Relaxed structures from a DFT study of the etch step (*Si)3Si(OH) + HF(g) + HF(g) → (*Si)2SiF(OH) + *SiH + HF(g) (HF breaking the Si-Si back bond, with a second HF as the proton's relay) on Si(111), with one OH on each top Si atom

They can include metastable forms, forms that only their symmetry keeps from distorting, and reference structures, such as a clean host or a free molecule. Many lattices were held, and may come from another functional. Learned potentials proposed many of the starting structures, and made any amorphous part.

A slab (2 F, 20 H, 9 O and 54 Si atoms), relaxed in r2SCAN+rVV10 with the first 27 atoms held:
85
Lattice="11.531 0 0 -5.7655 9.9861 0 0 0 27.5" pbc="T T F"
H 1.922 1.11 6
H 5.765 1.11 6
H 9.609 1.11 6
H 0 4.439 6
H 3.843 4.439 6
H 7.687 4.439 6
H -1.922 7.767 6
H 1.922 7.767 6
H 5.765 7.767 6
Si 1.922 1.11 7.495
Si 5.765 1.11 7.495
Si 9.609 1.11 7.495
Si 0 4.438 7.495
Si 3.844 4.438 7.495
Si 7.687 4.438 7.495
Si -1.922 7.767 7.495
Si 1.922 7.767 7.495
Si 5.766 7.767 7.495
Si 0 0 8.28
Si 3.844 0 8.28
Si 7.687 0 8.28
Si -1.922 3.329 8.28
Si 1.922 3.329 8.28
Si 5.766 3.329 8.28
Si -3.844 6.657 8.28
Si 0 6.657 8.28
Si 3.844 6.657 8.28
Si 0.007 0.002 10.627
Si 3.85 0.011 10.639
Si 7.691 0.001 10.62
Si 1.925 3.309 10.625
Si 5.762 3.331 10.639
Si 9.606 3.322 10.634
Si -3.846 6.659 10.628
Si -0.024 6.653 10.608
Si 3.851 6.662 10.622
Si 1.908 5.545 11.323
Si 0.001 2.216 11.428
Si 7.681 2.214 11.421
Si -1.935 5.54 11.421
Si 5.769 5.551 11.429
Si -3.835 8.878 11.411
Si 0.011 8.866 11.387
Si 3.848 8.881 11.4
Si 3.849 2.228 11.469
Si 1.866 5.53 13.637
Si 0.026 8.831 13.728
Si 3.868 8.866 13.746
Si 0.012 2.192 13.787
Si 7.682 2.198 13.775
Si -1.943 5.529 13.778
Si 5.784 5.558 13.794
Si -3.81 8.865 13.76
Si 3.861 2.214 13.86
Si 3.793 4.505 14.449
Si 9.608 1.085 14.544
Si -0.014 4.417 14.524
Si -1.886 7.747 14.546
Si 1.965 7.705 14.479
Si 5.792 1.028 14.56
Si 1.931 1.074 14.589
Si 7.688 4.405 14.586
Si 5.794 7.782 14.556
O 2.083 7.397 16.133
O 5.81 0.715 16.192
O 1.904 0.877 16.238
O 9.596 0.951 16.207
O 0.04 4.378 16.189
O 7.826 4.401 16.235
O 3.594 4.752 16.153
O -1.783 7.69 16.205
O 5.768 7.746 16.216
H 3.152 5.592 16.385
H -0.292 5.167 16.635
H -1.543 8.526 16.625
H 9.699 1.777 16.694
H 2.27 8.164 16.688
H 6.085 8.545 16.655
H 5.96 1.46 16.798
H 2.293 1.576 16.786
H 7.084 4.076 16.764
H 3.416 3.777 16.971
F 3.426 2.92 17.601
H 4.883 2.918 17.812
F 5.855 2.927 17.782

A slab (2 F, 20 H, 9 O and 54 Si atoms), relaxed in r2SCAN+rVV10 with the first 27 atoms held:
85
Lattice="11.531 0 0 -5.7655 9.9861 0 0 0 27.5" pbc="T T F"
H 1.922 1.11 6
H 5.765 1.11 6
H 9.609 1.11 6
H 0 4.439 6
H 3.843 4.439 6
H 7.687 4.439 6
H -1.922 7.767 6
H 1.922 7.767 6
H 5.765 7.767 6
Si 1.922 1.11 7.495
Si 5.765 1.11 7.495
Si 9.609 1.11 7.495
Si 0 4.438 7.495
Si 3.844 4.438 7.495
Si 7.687 4.438 7.495
Si -1.922 7.767 7.495
Si 1.922 7.767 7.495
Si 5.766 7.767 7.495
Si 0 0 8.28
Si 3.844 0 8.28
Si 7.687 0 8.28
Si -1.922 3.329 8.28
Si 1.922 3.329 8.28
Si 5.766 3.329 8.28
Si -3.844 6.657 8.28
Si 0 6.657 8.28
Si 3.844 6.657 8.28
Si -0.002 0.007 10.627
Si 3.835 0 10.61
Si 7.693 0.005 10.615
Si -1.918 3.324 10.636
Si 1.926 3.33 10.641
Si 5.783 3.341 10.641
Si -0.015 6.631 10.614
Si -3.842 6.658 10.629
Si 3.845 6.67 10.631
Si -0.003 8.862 11.317
Si 0.01 2.22 11.432
Si 3.863 2.22 11.415
Si 7.692 2.213 11.427
Si -1.935 5.536 11.44
Si 1.924 5.557 11.41
Si 5.763 5.565 11.434
Si -3.846 8.881 11.404
Si 3.842 8.887 11.416
Si -0.028 8.789 13.62
Si -3.831 8.876 13.748
Si 3.897 1.905 13.756
Si 0.025 2.21 13.789
Si 7.694 2.205 13.781
Si -1.953 5.515 13.804
Si 1.84 5.583 13.761
Si 5.843 5.629 13.794
Si 3.828 8.882 13.764
H 3.983 3.335 14.413
Si 5.879 0.918 14.543
Si -1.925 7.743 14.535
Si 1.875 7.802 14.529
Si 1.908 1.056 14.623
Si 9.629 1.103 14.559
Si -0.027 4.411 14.589
Si 7.675 4.398 14.634
Si 5.774 7.84 14.57
Si 3.838 4.932 14.718
O 5.953 0.547 16.149
O 9.674 0.961 16.213
O -0.02 4.28 16.237
O -1.828 7.694 16.183
O 1.725 7.825 16.171
O 5.778 7.792 16.215
O 1.968 0.93 16.255
O 7.754 4.37 16.268
O 3.824 4.994 16.32
H 1.34 8.642 16.524
H 2.509 1.59 16.748
H 9.835 1.767 16.718
H -0.131 5.09 16.75
H -1.899 8.531 16.657
H 5.542 8.599 16.687
H 6.004 1.334 16.751
H 7.034 3.914 16.751
H 3.563 4.189 16.846
F 3.562 2.718 17.366
H 4.73 2.746 17.42
F 5.843 2.781 17.371

A slab (2 F, 20 H, 9 O and 54 Si atoms), relaxed in r2SCAN+rVV10 with the first 27 atoms held:
85
Lattice="11.531 0 0 -5.7655 9.9861 0 0 0 27.5" pbc="T T F"
H 1.922 1.11 6
H 5.765 1.11 6
H 9.609 1.11 6
H 0 4.439 6
H 3.843 4.439 6
H 7.687 4.439 6
H -1.922 7.767 6
H 1.922 7.767 6
H 5.765 7.767 6
Si 1.922 1.11 7.495
Si 5.765 1.11 7.495
Si 9.609 1.11 7.495
Si 0 4.438 7.495
Si 3.844 4.438 7.495
Si 7.687 4.438 7.495
Si -1.922 7.767 7.495
Si 1.922 7.767 7.495
Si 5.766 7.767 7.495
Si 0 0 8.28
Si 3.844 0 8.28
Si 7.687 0 8.28
Si -1.922 3.329 8.28
Si 1.922 3.329 8.28
Si 5.766 3.329 8.28
Si -3.844 6.657 8.28
Si 0 6.657 8.28
Si 3.844 6.657 8.28
Si 0.003 0.006 10.629
Si 7.703 0.007 10.614
Si 1.92 3.331 10.639
Si 5.782 3.336 10.641
Si 9.604 3.325 10.638
Si -0.016 6.632 10.608
Si -3.845 6.661 10.631
Si 3.847 6.67 10.633
Si -1.931 9.984 10.611
Si 0.006 8.864 11.298
Si 0.002 2.221 11.427
Si 3.856 2.221 11.412
Si 7.687 2.21 11.442
Si -1.936 5.541 11.433
Si 1.921 5.56 11.404
Si 5.764 5.557 11.434
Si -3.844 8.881 11.419
Si 3.849 8.886 11.424
Si -0.007 8.806 13.594
Si 3.877 1.924 13.755
Si 0.008 2.217 13.782
Si 7.681 2.202 13.804
Si -1.948 5.531 13.791
Si 1.819 5.597 13.751
Si 5.846 5.612 13.796
Si -3.813 8.885 13.769
Si 3.85 8.879 13.777
H 3.988 3.344 14.422
Si 5.842 0.925 14.545
Si -1.885 7.759 14.53
Si 1.884 7.813 14.522
Si 1.889 1.081 14.627
Si 9.622 1.102 14.568
Si -0.038 4.415 14.589
Si 7.695 4.405 14.634
Si 5.799 7.821 14.574
Si 3.811 4.958 14.703
O 5.827 0.535 16.15
O 9.657 0.97 16.22
O -0.052 4.287 16.233
O 5.809 7.709 16.219
O -1.726 7.764 16.177
O 1.725 7.824 16.165
O 1.89 1.041 16.263
O 7.823 4.4 16.263
O 3.63 5.063 16.296
H -1.315 8.558 16.545
H 1.481 8.679 16.548
H 5.235 1.101 16.722
H 2.631 1.471 16.741
H 9.777 1.784 16.723
H -0.113 5.101 16.747
H 5.835 8.525 16.731
H 7.026 4.179 16.792
H 4.386 4.789 16.874
F 4.161 2.031 17.302
H 4.855 2.958 17.45
F 5.525 3.844 17.486

A slab (2 F, 20 H, 9 O and 54 Si atoms), relaxed in r2SCAN+rVV10 with the first 27 atoms held:
85
Lattice="11.531 0 0 -5.7655 9.9861 0 0 0 27.5" pbc="T T F"
H 1.922 1.11 6
H 5.765 1.11 6
H 9.609 1.11 6
H 0 4.439 6
H 3.843 4.439 6
H 7.687 4.439 6
H -1.922 7.767 6
H 1.922 7.767 6
H 5.765 7.767 6
Si 1.922 1.11 7.495
Si 5.765 1.11 7.495
Si 9.609 1.11 7.495
Si 0 4.438 7.495
Si 3.844 4.438 7.495
Si 7.687 4.438 7.495
Si -1.922 7.767 7.495
Si 1.922 7.767 7.495
Si 5.766 7.767 7.495
Si 0 0 8.28
Si 3.844 0 8.28
Si 7.687 0 8.28
Si -1.922 3.329 8.28
Si 1.922 3.329 8.28
Si 5.766 3.329 8.28
Si -3.844 6.657 8.28
Si 0 6.657 8.28
Si 3.844 6.657 8.28
Si -0.007 0.016 10.624
Si 7.694 0.02 10.619
Si -1.927 3.339 10.629
Si 1.94 3.337 10.637
Si 5.757 3.328 10.637
Si 0.031 6.623 10.636
Si 7.657 6.632 10.646
Si -1.93 9.925 10.573
Si 3.845 6.668 10.651
Si 3.849 2.134 11.313
Si 0.008 8.861 11.326
Si 0.006 2.241 11.396
Si 7.683 2.234 11.43
Si -1.921 5.559 11.412
Si -3.857 8.867 11.376
Si 3.84 8.897 11.42
Si 1.961 5.545 11.512
Si 5.73 5.536 11.504
Si 3.863 2.128 13.629
Si -0.027 8.922 13.635
Si 0.001 2.274 13.74
H 3.896 3.62 13.709
Si -3.797 8.948 13.713
Si 7.684 2.258 13.794
Si -1.917 5.582 13.763
Si 3.83 8.926 13.772
Si 1.91 5.649 13.913
Si 5.784 5.625 13.9
Si 5.772 1.09 14.512
Si 1.92 1.163 14.502
Si 9.627 1.157 14.546
Si -1.901 7.806 14.505
Si 5.82 7.901 14.511
Si -0.008 4.466 14.582
Si 7.716 4.469 14.593
Si 1.844 7.909 14.565
Si 3.841 5.143 15.174
F 3.714 3.713 16.011
O 5.75 0.739 16.14
O 1.923 1.01 16.164
O 9.684 1.053 16.207
O -0.056 4.265 16.239
O 7.797 4.319 16.249
O -1.867 7.715 16.168
O 5.841 7.934 16.197
O 1.661 8.065 16.206
O 3.878 6.093 16.5
H 1.257 8.905 16.473
H 4.495 6.847 16.566
H -1.735 8.554 16.625
H 5.881 8.816 16.59
H 1.839 1.835 16.656
H 9.66 1.895 16.678
H 7.916 5.134 16.75
H 5.655 1.464 16.786
H -0.031 5.077 16.759
H 4.625 3.284 17.322
F 5.18 2.77 17.882

A slab (2 F, 20 H, 9 O and 54 Si atoms), relaxed in r2SCAN+rVV10 with the first 27 atoms held:
85
Lattice="11.531 0 0 -5.7655 9.9861 0 0 0 27.5" pbc="T T F"
H 1.922 1.11 6
H 5.765 1.11 6
H 9.609 1.11 6
H 0 4.439 6
H 3.843 4.439 6
H 7.687 4.439 6
H -1.922 7.767 6
H 1.922 7.767 6
H 5.765 7.767 6
Si 1.922 1.11 7.495
Si 5.765 1.11 7.495
Si 9.609 1.11 7.495
Si 0 4.438 7.495
Si 3.844 4.438 7.495
Si 7.687 4.438 7.495
Si -1.922 7.767 7.495
Si 1.922 7.767 7.495
Si 5.766 7.767 7.495
Si 0 0 8.28
Si 3.844 0 8.28
Si 7.687 0 8.28
Si -1.922 3.329 8.28
Si 1.922 3.329 8.28
Si 5.766 3.329 8.28
Si -3.844 6.657 8.28
Si 0 6.657 8.28
Si 3.844 6.657 8.28
Si 3.846 0.003 10.621
Si 7.683 0.004 10.634
Si 1.932 3.332 10.632
Si 5.766 3.328 10.634
Si 9.614 3.318 10.623
Si 0.018 6.66 10.623
Si 3.836 6.661 10.638
Si 7.682 6.654 10.618
Si 5.758 9.985 10.617
Si 0.013 2.214 11.397
Si 3.849 2.214 11.427
Si 7.689 2.224 11.429
Si -1.911 5.548 11.357
Si 5.762 5.549 11.42
Si -3.846 8.876 11.371
Si -0.006 8.875 11.414
Si 3.84 8.882 11.422
Si 1.924 5.544 11.453
Si 0.028 2.201 13.74
Si -1.886 5.552 13.685
Si -3.855 8.856 13.702
Si 3.855 2.193 13.788
Si 7.701 2.206 13.795
Si 1.902 5.547 13.829
Si 5.768 5.557 13.783
Si -0.018 8.855 13.765
Si 3.828 8.87 13.778
Si 1.928 1.053 14.536
Si 9.646 1.103 14.543
Si 3.845 4.426 14.524
Si 7.738 4.461 14.461
Si -1.96 7.739 14.513
Si 5.766 7.779 14.545
Si 5.781 1.07 14.567
Si -0.038 4.402 14.551
Si 1.903 7.776 14.582
O 1.909 0.83 16.182
O 5.817 0.88 16.217
O 9.697 1.027 16.209
O -0.293 4.371 16.187
O 3.809 4.434 16.226
O 7.87 4.519 16.175
O -2.095 7.54 16.164
O 5.829 7.708 16.203
O 1.875 7.753 16.237
H 8.314 5.306 16.53
H 9.9 1.861 16.65
H 1.933 1.643 16.718
H 5.912 1.692 16.741
H 0.468 4.099 16.73
H 4.644 4.176 16.676
H -2.318 8.334 16.664
H 1.623 8.579 16.668
H 5.741 8.552 16.663
H 2.746 3.834 16.883
H 6.845 3.955 16.898
F 1.958 3.344 17.299
F 6.035 3.476 17.289

A slab (2 F, 20 H, 9 O and 54 Si atoms), relaxed in r2SCAN+rVV10 with the first 27 atoms held:
85
Lattice="11.531 0 0 -5.7655 9.9861 0 0 0 27.5" pbc="T T F"
H 1.922 1.11 6
H 5.765 1.11 6
H 9.609 1.11 6
H 0 4.439 6
H 3.843 4.439 6
H 7.687 4.439 6
H -1.922 7.767 6
H 1.922 7.767 6
H 5.765 7.767 6
Si 1.922 1.11 7.495
Si 5.765 1.11 7.495
Si 9.609 1.11 7.495
Si 0 4.438 7.495
Si 3.844 4.438 7.495
Si 7.687 4.438 7.495
Si -1.922 7.767 7.495
Si 1.922 7.767 7.495
Si 5.766 7.767 7.495
Si 0 0 8.28
Si 3.844 0 8.28
Si 7.687 0 8.28
Si -1.922 3.329 8.28
Si 1.922 3.329 8.28
Si 5.766 3.329 8.28
Si -3.844 6.657 8.28
Si 0 6.657 8.28
Si 3.844 6.657 8.28
Si 0.007 0.007 10.618
Si 3.846 0.008 10.62
Si 7.682 0.011 10.614
Si 1.929 3.331 10.634
Si 5.77 3.329 10.646
Si 9.603 3.324 10.632
Si 0 6.641 10.623
Si 3.843 6.65 10.628
Si -3.842 6.654 10.625
Si 0.004 2.224 11.406
Si 3.847 2.219 11.438
Si 7.689 2.213 11.45
Si -1.925 5.542 11.418
Si 1.924 5.547 11.436
Si 5.769 5.555 11.435
Si -3.837 8.875 11.388
Si 0.002 8.867 11.361
Si 3.84 8.881 11.359
Si -3.81 8.88 13.728
Si -0.002 8.851 13.687
Si 3.811 8.876 13.689
Si 0.014 2.209 13.753
Si 3.854 2.203 13.807
Si 7.683 2.195 13.821
Si -1.936 5.527 13.771
Si 1.907 5.539 13.802
Si 5.784 5.563 13.807
Si 9.64 1.074 14.527
Si 3.852 4.443 14.537
Si -1.9 7.746 14.52
Si 1.908 7.771 14.524
Si 5.757 7.833 14.451
Si 5.762 1.034 14.56
Si 1.917 1.086 14.56
Si -0.022 4.41 14.558
Si 7.69 4.413 14.596
O 5.729 0.741 16.197
O 9.757 0.823 16.178
O 1.831 0.92 16.204
O -0.075 4.265 16.213
O 7.713 4.307 16.246
O 3.88 4.401 16.237
O -1.831 7.677 16.181
O 1.894 7.768 16.187
O 5.701 7.949 16.158
H 5.451 8.813 16.519
H -1.6 8.506 16.618
H 1.725 8.622 16.603
H 2.448 1.441 16.747
H 5.22 1.362 16.749
H 9.934 1.609 16.711
H 4.48 5.031 16.695
H -0.259 5.073 16.706
H 7.172 4.929 16.756
H 3.844 3.212 16.949
H 5.709 6.824 16.955
F 3.846 2.307 17.405
F 5.715 5.909 17.391

A slab (2 F, 20 H, 9 O and 54 Si atoms), relaxed in r2SCAN+rVV10 with the first 27 atoms held:
85
Lattice="11.531 0 0 -5.7655 9.9861 0 0 0 27.5" pbc="T T F"
H 1.922 1.11 6
H 5.765 1.11 6
H 9.609 1.11 6
H 0 4.439 6
H 3.843 4.439 6
H 7.687 4.439 6
H -1.922 7.767 6
H 1.922 7.767 6
H 5.765 7.767 6
Si 1.922 1.11 7.495
Si 5.765 1.11 7.495
Si 9.609 1.11 7.495
Si 0 4.438 7.495
Si 3.844 4.438 7.495
Si 7.687 4.438 7.495
Si -1.922 7.767 7.495
Si 1.922 7.767 7.495
Si 5.766 7.767 7.495
Si 0 0 8.28
Si 3.844 0 8.28
Si 7.687 0 8.28
Si -1.922 3.329 8.28
Si 1.922 3.329 8.28
Si 5.766 3.329 8.28
Si -3.844 6.657 8.28
Si 0 6.657 8.28
Si 3.844 6.657 8.28
Si -0.001 0 10.621
Si 3.846 0.011 10.617
Si 7.695 0.006 10.617
Si 1.93 3.329 10.63
Si 5.761 3.334 10.639
Si 9.598 3.332 10.631
Si 0 6.638 10.62
Si -3.84 6.651 10.63
Si 3.849 6.66 10.635
Si 0.005 8.867 11.34
Si -0.002 2.223 11.385
Si 3.845 2.219 11.443
Si 7.677 2.217 11.422
Si -1.921 5.547 11.439
Si 1.929 5.546 11.42
Si 5.77 5.553 11.443
Si -3.837 8.877 11.381
Si 3.844 8.881 11.416
Si -0.012 2.2 13.722
Si 0.013 8.836 13.656
Si -3.801 8.865 13.718
Si 3.846 2.187 13.815
Si 7.664 2.202 13.776
Si -1.916 5.535 13.805
Si 1.916 5.532 13.779
Si 5.788 5.545 13.816
Si 3.839 8.874 13.773
Si 5.768 1.009 14.53
Si 1.886 1.076 14.525
Si 9.601 1.108 14.536
Si 0.005 4.39 14.546
Si 3.844 4.425 14.534
Si -1.878 7.769 14.532
Si 1.907 7.755 14.524
Si 5.799 7.801 14.499
Si 7.712 4.411 14.593
O 5.756 0.676 16.163
O 1.767 0.885 16.185
O 9.631 1.041 16.201
O 0.023 4.182 16.202
O 3.84 4.359 16.234
O 7.847 4.395 16.24
O 1.812 7.678 16.179
O -1.792 7.822 16.188
O 5.876 7.875 16.196
H -1.414 8.638 16.542
H 9.624 1.897 16.646
H 1.753 8.521 16.646
H 6.256 8.689 16.557
H 5.711 1.462 16.739
H 1.521 1.677 16.679
H 7.109 3.996 16.733
H -0.062 4.981 16.735
H 3.882 5.227 16.713
H 4.84 3.624 16.86
H 4.98 7.088 17.082
F 5.626 3.127 17.274
F 4.374 6.502 17.583

A slab (2 F, 20 H, 9 O and 54 Si atoms), relaxed in r2SCAN+rVV10 with the first 27 atoms held:
85
Lattice="11.531 0 0 -5.7655 9.9861 0 0 0 27.5" pbc="T T F"
H 1.922 1.11 6
H 5.765 1.11 6
H 9.609 1.11 6
H 0 4.439 6
H 3.843 4.439 6
H 7.687 4.439 6
H -1.922 7.767 6
H 1.922 7.767 6
H 5.765 7.767 6
Si 1.922 1.11 7.495
Si 5.765 1.11 7.495
Si 9.609 1.11 7.495
Si 0 4.438 7.495
Si 3.844 4.438 7.495
Si 7.687 4.438 7.495
Si -1.922 7.767 7.495
Si 1.922 7.767 7.495
Si 5.766 7.767 7.495
Si 0 0 8.28
Si 3.844 0 8.28
Si 7.687 0 8.28
Si -1.922 3.329 8.28
Si 1.922 3.329 8.28
Si 5.766 3.329 8.28
Si -3.844 6.657 8.28
Si 0 6.657 8.28
Si 3.844 6.657 8.28
Si 0.003 0.002 10.63
Si 3.83 0.011 10.635
Si 7.689 0.004 10.623
Si 1.93 3.324 10.637
Si 5.767 3.313 10.628
Si 9.608 3.32 10.633
Si -0.004 6.649 10.613
Si -3.831 6.667 10.62
Si 3.842 6.663 10.619
Si 5.776 5.545 11.349
Si 0.006 2.219 11.425
Si 7.687 2.214 11.438
Si -1.921 5.542 11.405
Si 1.922 5.551 11.395
Si -3.85 8.876 11.439
Si -0.006 8.872 11.356
Si 3.844 8.88 11.406
Si 3.85 2.224 11.466
Si 1.913 5.547 13.742
Si 5.811 5.527 13.675
Si -0.016 8.848 13.679
Si 0.011 2.196 13.782
Si 7.685 2.183 13.804
Si -1.913 5.523 13.755
Si -3.853 8.855 13.806
Si 3.832 8.857 13.757
Si 3.858 2.203 13.854
Si 0.011 4.414 14.539
Si 7.7 4.41 14.532
Si 3.877 4.484 14.459
Si -1.907 7.737 14.524
Si 5.737 7.706 14.514
Si 1.89 7.763 14.514
Si 5.779 1.018 14.575
Si 1.92 1.081 14.599
Si 9.624 1.075 14.556
O 5.812 0.63 16.187
O 1.912 0.93 16.25
O 9.637 0.921 16.215
O 0.027 4.33 16.202
O 7.666 4.362 16.195
O 3.962 4.668 16.165
O 5.623 7.413 16.167
O -1.828 7.63 16.187
O 1.819 7.707 16.179
H 4.339 5.51 16.47
H 7.728 5.211 16.648
H -1.654 8.464 16.641
H 1.57 8.544 16.594
H 9.664 1.741 16.72
H 0.018 5.176 16.665
H 5.503 8.193 16.724
H 2.073 1.729 16.776
H 5.688 1.297 16.89
H 3.355 3.849 17.07
F 2.986 3.132 17.7
H 4.317 2.494 18.172
F 5.193 2.143 18.315

A slab (1 F, 19 H, 9 O and 54 Si atoms), relaxed in r2SCAN+rVV10 with the first 27 atoms held:
83
Lattice="11.531 0 0 -5.7655 9.9861 0 0 0 27.5" pbc="T T F"
H 1.922 1.11 6
H 5.765 1.11 6
H 9.609 1.11 6
H 0 4.439 6
H 3.843 4.439 6
H 7.687 4.439 6
H -1.922 7.767 6
H 1.922 7.767 6
H 5.765 7.767 6
Si 1.922 1.11 7.495
Si 5.765 1.11 7.495
Si 9.609 1.11 7.495
Si 0 4.438 7.495
Si 3.844 4.438 7.495
Si 7.687 4.438 7.495
Si -1.922 7.767 7.495
Si 1.922 7.767 7.495
Si 5.766 7.767 7.495
Si 0 0 8.28
Si 3.844 0 8.28
Si 7.687 0 8.28
Si -1.922 3.329 8.28
Si 1.922 3.329 8.28
Si 5.766 3.329 8.28
Si -3.844 6.657 8.28
Si 0 6.657 8.28
Si 3.844 6.657 8.28
Si -0.009 0.015 10.623
Si 7.687 0.016 10.621
Si -1.92 3.341 10.627
Si 1.94 3.339 10.633
Si 5.761 3.33 10.632
Si 0.034 6.627 10.644
Si 7.655 6.63 10.646
Si -1.93 9.917 10.573
Si 3.842 6.662 10.651
Si 3.849 2.132 11.285
Si 0.011 2.239 11.397
Si 7.69 2.234 11.419
Si -1.921 5.56 11.411
Si -3.862 8.865 11.378
Si 0.004 8.864 11.358
Si 3.836 8.893 11.411
Si 1.961 5.542 11.525
Si 5.729 5.534 11.508
Si 3.864 2.145 13.589
Si 0.017 2.271 13.742
H 3.877 3.637 13.655
Si -3.816 8.948 13.715
Si -0.035 8.93 13.682
Si 7.705 2.262 13.778
Si -1.913 5.58 13.762
Si 3.819 8.92 13.76
Si 1.927 5.634 13.934
Si 5.774 5.616 13.907
Si 5.773 1.136 14.486
Si 9.644 1.148 14.535
Si 1.949 1.168 14.495
Si -1.927 7.804 14.512
Si 5.799 7.895 14.512
Si -0.006 4.464 14.582
Si 7.715 4.47 14.585
Si 1.847 7.897 14.576
Si 3.855 5.08 15.211
F 3.757 3.641 15.98
O 5.737 0.929 16.148
O 2.018 1.041 16.156
O 9.723 1.027 16.198
O -0.089 4.265 16.239
O 7.772 4.314 16.246
O -1.941 7.692 16.177
O 1.703 8.041 16.225
O 5.796 7.951 16.2
O 3.887 6.033 16.534
H 1.353 8.893 16.519
H 2.232 1.864 16.613
H 4.474 6.811 16.573
H -2.006 8.532 16.647
H 5.721 8.839 16.574
H 5.746 1.74 16.67
H 9.872 1.861 16.661
H 7.88 5.137 16.737
H -0.071 5.079 16.757
